Simulation summary

DFT (r2SCAN) gives monoclinic TlY(SeO₄)₂ (space group No. 12) an average electron effective mass of 0.89 m_e.